Simulation summary

[DFT-PBEsol] ReIn intermetallic in P6/mmm (remark: without LO-TO splitting): highest-frequency Γ mode without LO–TO splitting = 247 cm^-1
[DFT-PBEsol] Rb2Ca2SbBi in P4mm, +3% uniaxial strain along [100] (remark: doubtful): mean electronic dielectric constant ε_∞ = 6.683, long-wavelength index of refraction (isotropic average) = 2.585
[rev-vdW-DF2] fluorite-type SrCl2 in Fm-3m, -2.4% uniaxial deformation along [110], cell otherwise fixed (remark: without LO-TO splitting): highest-frequency Γ mode without LO–TO splitting = 195 cm^-1
[MACE-MPA-0 (machine-learned potential)] Sr2Ag2AsPO8 in Amm2: atomic volume = 15 Å^3/atom
[r2SCAN+rVV10] Mo2O2Br7Cl in P1: E_mix (ref. MoOCl4 and MoOBr4, both I4) = 1.168 meV per atom
[BEEF-vdW] Sr2SbCl in R-3m: theoretical minimum vertical band gap = 1.071 eV
[hybrid DFT (HSE06)] Ti4RhPd intermetallic in P4/mmm: theoretical band gap = 0.0 eV
[MS2] Sc2ZnAl intermetallic in Pmma: electronic DOS in a window of about ±0.2 eV centered on the Fermi energy = 0.618 states/eV per atom
[DFT-PBEsol] Mg2HfO4 in C2/m: atomic volume = 13 Å^3/atom
[DFT-PBEsol] V2NbFe in P4/mmm (remark: without LO-TO splitting): highest-frequency Γ mode without LO–TO splitting = 295 cm^-1
[LAK] AlB4N5 in R3m: direction-averaged hole mass m_h (harmonic mean) = 0.925 m0
[HSE06+D3(BJ)] TaReS3Se in P3m1: theoretical band gap = 0.0 eV